Relaxed structures from a DFT study of CH2 adsorbed on Mo(110) precovered with 4.5 N(CH3)2 per nm²

They can include metastable forms and reference structures, such as a clean host or a free molecule. Learned potentials proposed many of the starting structures, and made any amorphous part.

A slab (C11H32Mo64N5), relaxed in rev-vdW-DF2 with the first 32 atoms held:
112
Lattice="10.9074 0 0 -3.6358 10.2836 0 0 0 22.5" pbc="T T F"
Mo 0 0 6
Mo 2.727 0 6
Mo 5.454 0 6
Mo 8.181 0 6
Mo -0.909 2.571 6
Mo 1.818 2.571 6
Mo 4.545 2.571 6
Mo 7.272 2.571 6
Mo -1.818 5.142 6
Mo 0.909 5.142 6
Mo 3.636 5.142 6
Mo 6.363 5.142 6
Mo -2.727 7.713 6
Mo 0 7.713 6
Mo 2.727 7.713 6
Mo 5.454 7.713 6
Mo 0.909 1.285 8.226
Mo 3.636 1.285 8.226
Mo 6.363 1.285 8.226
Mo 9.089 1.285 8.226
Mo 0 3.856 8.226
Mo 2.727 3.856 8.226
Mo 5.454 3.856 8.226
Mo 8.181 3.856 8.226
Mo -0.909 6.427 8.226
Mo 1.818 6.427 8.226
Mo 4.545 6.427 8.226
Mo 7.272 6.427 8.226
Mo -1.818 8.998 8.226
Mo 0.909 8.998 8.226
Mo 3.636 8.998 8.226
Mo 6.363 8.998 8.226
Mo 1.815 2.579 10.449
Mo 0.917 5.143 10.437
Mo -0.016 7.729 10.437
Mo -0.893 10.255 10.426
Mo 4.539 2.575 10.466
Mo 7.244 2.599 10.481
Mo 9.969 2.602 10.471
Mo -1.798 5.127 10.45
Mo 3.669 5.128 10.47
Mo 6.406 5.108 10.475
Mo 2.709 7.73 10.475
Mo 5.418 7.745 10.495
Mo 8.144 7.737 10.476
Mo 4.584 10.247 10.484
Mo -3.613 10.27 10.45
Mo 1.841 10.26 10.479
Mo 6.428 1.235 12.546
Mo 0.886 1.303 12.512
Mo 9.081 1.27 12.532
Mo -0.936 6.434 12.515
Mo 1.828 6.422 12.537
Mo 4.559 6.407 12.549
Mo 7.258 6.414 12.537
Mo 3.677 1.315 12.589
Mo 2.631 3.905 12.622
Mo -0.001 3.825 12.684
Mo -1.787 8.974 12.661
Mo 0.861 9.048 12.666
Mo 5.459 3.867 12.807
Mo 8.211 3.87 12.923
Mo 3.575 9.021 12.948
Mo 6.388 8.996 12.922
C 3.905 2.947 14.087
H 2.994 3.592 14.484
N -1.088 4.08 14.533
N 1.899 8.803 14.541
N -2.85 9.286 14.513
H 0.809 1.188 14.591
N 6.756 3.719 14.569
H -1.02 6.251 14.626
N 4.978 8.849 14.603
H 2.105 6.643 14.698
H 6.845 1.599 14.779
H 4.679 6.725 14.818
H 6.734 5.783 14.993
H 5.118 0.533 15.061
H 8.743 0.621 15.052
H 9.867 2.059 15.145
H 4.206 2.511 15.051
H 8.057 7.27 15.147
C 1.054 0.276 15.189
C -0.892 5.336 15.25
C 1.72 7.535 15.253
C 6.754 2.516 15.394
C 4.93 7.629 15.413
H 2.115 0.355 15.489
C -0.826 3.051 15.548
C 6.605 4.826 15.515
H 0.657 7.384 15.496
C -2.615 8.264 15.541
C 1.489 9.824 15.519
C 5.017 9.945 15.575
H 0.122 5.371 15.687
H 0.236 3.079 15.868
H 5.89 7.437 15.916
H -1.555 8.265 15.871
H 0.463 9.615 15.883
H 5.831 2.448 16.003
H 5.597 4.817 15.977
H 0.43 0.397 16.097
H 7.605 2.503 16.096
H -1.625 5.458 16.073
H 2.278 7.519 16.21
H 4.162 7.718 16.2
H 4.099 9.973 16.189
H 7.351 4.756 16.331
H 5.872 9.829 16.265
H 7.676 8.459 16.442
H 2.151 9.827 16.409
H 9.464 3.221 16.454

A slab (C11H32Mo64N5), relaxed in rev-vdW-DF2 with the first 32 atoms held:
112
Lattice="10.9074 0 0 -3.6358 10.2836 0 0 0 22.5" pbc="T T F"
Mo 0 0 6
Mo 2.727 0 6
Mo 5.454 0 6
Mo 8.181 0 6
Mo -0.909 2.571 6
Mo 1.818 2.571 6
Mo 4.545 2.571 6
Mo 7.272 2.571 6
Mo -1.818 5.142 6
Mo 0.909 5.142 6
Mo 3.636 5.142 6
Mo 6.363 5.142 6
Mo -2.727 7.713 6
Mo 0 7.713 6
Mo 2.727 7.713 6
Mo 5.454 7.713 6
Mo 0.909 1.285 8.226
Mo 3.636 1.285 8.226
Mo 6.363 1.285 8.226
Mo 9.089 1.285 8.226
Mo 0 3.856 8.226
Mo 2.727 3.856 8.226
Mo 5.454 3.856 8.226
Mo 8.181 3.856 8.226
Mo -0.909 6.427 8.226
Mo 1.818 6.427 8.226
Mo 4.545 6.427 8.226
Mo 7.272 6.427 8.226
Mo -1.818 8.998 8.226
Mo 0.909 8.998 8.226
Mo 3.636 8.998 8.226
Mo 6.363 8.998 8.226
Mo 5.439 0.021 10.417
Mo -1.821 5.154 10.444
Mo 6.367 5.184 10.404
Mo -2.717 7.707 10.435
Mo -0.923 10.252 10.439
Mo 0.005 0.004 10.467
Mo 8.161 0.03 10.467
Mo -0.883 2.564 10.462
Mo 1.831 2.565 10.461
Mo 4.548 2.573 10.456
Mo 7.285 2.571 10.472
Mo 0.946 5.135 10.522
Mo 3.603 5.159 10.518
Mo 0.009 7.704 10.504
Mo 2.716 7.724 10.478
Mo 5.45 7.709 10.457
Mo 3.708 1.23 12.537
Mo 0.038 3.792 12.542
Mo 8.158 3.884 12.53
Mo 3.567 9.003 12.533
Mo 6.328 9 12.516
Mo 5.463 3.89 12.558
Mo -1.024 6.48 12.564
Mo 9.078 1.235 12.678
Mo 0.914 1.27 12.68
Mo 7.249 6.396 12.654
Mo 4.549 6.482 12.702
Mo 0.856 8.932 12.674
Mo -1.868 9.08 12.715
Mo 6.373 1.372 12.751
Mo 2.788 3.864 12.774
Mo 1.853 6.368 12.929
C 4.727 2.526 14.038
H 3.565 2.355 14.199
N 7.847 1.456 14.476
N 6.004 6.526 14.456
N 0.974 7.694 14.505
N 1.418 0.168 14.551
H -0.036 4.177 14.633
N 2.043 4.85 14.572
H -0.782 6.381 14.594
H 5.858 8.651 14.632
H 8.165 3.593 14.675
H 3.529 0.203 14.902
H 10.231 0.206 14.894
H 3.998 9.693 14.936
H 6.082 4.47 14.969
H 5.041 2.568 15.098
C -0.303 7.276 15.096
H 3.871 5.673 15.215
C 6.053 7.748 15.247
H -1.06 8.076 15.165
C 8.03 2.664 15.275
C 0.897 4.243 15.253
H 2.888 8.163 15.252
C 2.577 0.344 15.44
C 6.276 5.45 15.42
C 0.265 0.291 15.455
C 7.684 0.377 15.451
H 1.14 3.229 15.619
C 3.048 5.076 15.621
C 1.846 8.164 15.594
H 7.33 5.483 15.761
H 7.031 7.857 15.75
H 2.58 1.35 15.909
H 8.937 2.579 15.908
H 7.165 2.85 15.942
H 1.573 9.184 15.921
H 6.752 0.517 16.033
H 0.268 1.28 15.955
H 3.452 4.118 16.004
H 5.258 7.762 16.026
H 0.579 4.849 16.125
H -0.152 6.878 16.12
H 8.527 0.34 16.173
H 5.638 5.555 16.321
H -3.347 9.809 16.256
H -1.095 9.89 16.267
H 2.606 5.613 16.481
H 1.775 7.501 16.475

A slab (C11H32Mo64N5), relaxed in rev-vdW-DF2 with the first 32 atoms held:
112
Lattice="10.9074 0 0 -3.6358 10.2836 0 0 0 22.5" pbc="T T F"
Mo 0 0 6
Mo 2.727 0 6
Mo 5.454 0 6
Mo 8.181 0 6
Mo -0.909 2.571 6
Mo 1.818 2.571 6
Mo 4.545 2.571 6
Mo 7.272 2.571 6
Mo -1.818 5.142 6
Mo 0.909 5.142 6
Mo 3.636 5.142 6
Mo 6.363 5.142 6
Mo -2.727 7.713 6
Mo 0 7.713 6
Mo 2.727 7.713 6
Mo 5.454 7.713 6
Mo 0.909 1.285 8.226
Mo 3.636 1.285 8.226
Mo 6.363 1.285 8.226
Mo 9.089 1.285 8.226
Mo 0 3.856 8.226
Mo 2.727 3.856 8.226
Mo 5.454 3.856 8.226
Mo 8.181 3.856 8.226
Mo -0.909 6.427 8.226
Mo 1.818 6.427 8.226
Mo 4.545 6.427 8.226
Mo 7.272 6.427 8.226
Mo -1.818 8.998 8.226
Mo 0.909 8.998 8.226
Mo 3.636 8.998 8.226
Mo 6.363 8.998 8.226
Mo -0.883 2.557 10.448
Mo 1.84 2.552 10.435
Mo 6.375 5.156 10.403
Mo 5.467 7.718 10.444
Mo 5.442 0.015 10.467
Mo 8.157 0.018 10.493
Mo 10.893 0.003 10.495
Mo 7.296 2.539 10.485
Mo 4.527 2.567 10.453
Mo 0.92 5.142 10.492
Mo 3.621 5.148 10.478
Mo -1.818 5.151 10.46
Mo -2.719 7.7 10.464
Mo 0.006 7.716 10.477
Mo 2.704 7.718 10.456
Mo -0.925 10.265 10.454
Mo 0.018 3.8 12.54
Mo 8.186 3.797 12.536
Mo 4.602 6.427 12.526
Mo 3.568 9.005 12.54
Mo 3.625 1.359 12.616
Mo 5.49 3.859 12.551
Mo 6.44 8.949 12.554
Mo 0.881 1.238 12.661
Mo 6.344 1.288 12.741
Mo -0.975 6.331 12.673
Mo 1.759 6.42 12.703
Mo 7.274 6.441 12.659
Mo -1.735 9.047 12.68
Mo 0.904 8.972 12.671
Mo 2.777 3.945 12.764
Mo 9.02 1.286 12.901
C 4.318 2.824 14.089
H 5.294 3.393 14.41
N -0.349 1.202 14.487
N 2.506 5.409 14.5
N 8.465 6.189 14.464
H 4.194 8.981 14.524
N -0.293 9.103 14.506
N 7.484 0.858 14.552
H 8.65 4.042 14.609
H 4.628 6.002 14.555
H 2.813 0.861 14.804
H -0.209 3.281 14.833
H 6.586 9.387 14.79
H 0.003 7.04 14.94
H 3.965 2.586 15.108
H -2.511 8.214 15.081
C 3.721 9.803 15.14
H 0.562 4.937 15.185
C 8.414 4.945 15.222
C 3.714 5.866 15.192
C 10.526 0.018 15.342
H 7.181 2.814 15.305
C 3.253 0.009 15.358
C -0.182 2.333 15.394
C 0.135 8.025 15.412
H 2.671 9.558 15.371
C 8.117 7.225 15.453
C 1.571 5.085 15.585
C 7.198 1.783 15.66
H 7.426 4.807 15.702
H 3.531 6.812 15.735
H 7.029 7.217 15.67
H 1.203 8.131 15.686
H 4.239 0.305 15.767
H -3.034 10.096 15.798
H 0.789 2.276 15.922
H 4.06 5.106 15.925
H -1.72 4.931 16.021
H 6.21 1.558 16.11
H 1.898 4.174 16.122
H 4.296 9.715 16.084
H 9.801 0.155 16.166
H 9.922 2.381 16.156
H -1.052 10.1 16.224
H 1.527 5.907 16.327
H -2.267 7.038 16.41
H -0.441 8.047 16.357
H 7.953 1.687 16.465

A slab (C10H30Mo64N5), relaxed in rev-vdW-DF2 with the first 32 atoms held:
109
Lattice="10.9074 0 0 -3.6358 10.2836 0 0 0 22.5" pbc="T T F"
Mo 0 0 6
Mo 2.727 0 6
Mo 5.454 0 6
Mo 8.181 0 6
Mo -0.909 2.571 6
Mo 1.818 2.571 6
Mo 4.545 2.571 6
Mo 7.272 2.571 6
Mo -1.818 5.142 6
Mo 0.909 5.142 6
Mo 3.636 5.142 6
Mo 6.363 5.142 6
Mo -2.727 7.713 6
Mo 0 7.713 6
Mo 2.727 7.713 6
Mo 5.454 7.713 6
Mo 0.909 1.285 8.226
Mo 3.636 1.285 8.226
Mo 6.363 1.285 8.226
Mo 9.089 1.285 8.226
Mo 0 3.856 8.226
Mo 2.727 3.856 8.226
Mo 5.454 3.856 8.226
Mo 8.181 3.856 8.226
Mo -0.909 6.427 8.226
Mo 1.818 6.427 8.226
Mo 4.545 6.427 8.226
Mo 7.272 6.427 8.226
Mo -1.818 8.998 8.226
Mo 0.909 8.998 8.226
Mo 3.636 8.998 8.226
Mo 6.363 8.998 8.226
Mo 1.812 2.589 10.447
Mo 4.536 2.575 10.448
Mo -0.018 7.723 10.442
Mo -3.615 10.274 10.446
Mo -0.895 10.276 10.437
Mo 7.248 2.586 10.467
Mo 9.972 2.599 10.482
Mo -1.798 5.125 10.456
Mo 0.925 5.134 10.452
Mo 3.649 5.13 10.455
Mo 6.392 5.111 10.482
Mo 2.711 7.73 10.478
Mo 5.419 7.749 10.484
Mo 8.146 7.742 10.471
Mo 4.581 10.247 10.491
Mo 1.844 10.255 10.472
Mo 0.901 1.304 12.529
Mo 3.641 1.308 12.535
Mo 6.389 1.272 12.533
Mo 9.089 1.264 12.54
Mo -0.938 6.432 12.52
Mo 1.836 6.391 12.536
Mo 7.264 6.442 12.531
Mo 2.745 3.851 12.611
Mo 4.562 6.413 12.553
Mo 0.015 3.815 12.683
Mo 5.448 3.904 12.703
Mo -1.802 8.967 12.671
Mo 0.858 9.018 12.656
Mo 8.198 3.86 12.897
Mo 3.559 9.01 12.931
Mo 6.371 9.012 12.935
N 6.654 3.708 14.507
N -1.135 4.053 14.507
N 1.861 8.81 14.538
N -2.873 9.269 14.525
H 0.788 1.169 14.619
H -1.032 6.217 14.643
N 4.949 8.838 14.605
H 6.661 1.567 14.692
H 2.171 6.67 14.711
H 4.702 6.706 14.805
H 4.869 0.508 14.995
H 9.779 2.014 15.049
H 6.748 5.757 14.988
H 8.572 0.613 15.07
H 8.037 7.248 15.149
C 1.013 0.254 15.218
C 6.49 2.487 15.293
C -0.938 5.291 15.257
C 1.731 7.54 15.258
C 4.934 7.611 15.405
H 2.065 0.332 15.545
C -0.976 2.994 15.511
C 6.548 4.797 15.481
H 0.673 7.336 15.484
C -2.638 8.241 15.548
C 1.378 9.825 15.493
C 4.927 9.929 15.584
H 5.476 2.439 15.733
H 0.067 5.301 15.718
H 0.043 3.015 15.949
H 5.533 4.839 15.925
H 5.898 7.437 15.904
H -1.579 8.242 15.878
H 0.4 9.514 15.909
H 0.366 0.366 16.112
H 7.229 2.427 16.117
H -1.69 5.411 16.061
H 2.271 7.559 16.226
H 4.166 7.673 16.195
H 4.019 9.882 16.211
H 9.209 3.125 16.341
H 7.272 4.656 16.308
H 5.798 9.869 16.263
H 7.651 8.43 16.449
H 2.07 9.952 16.35
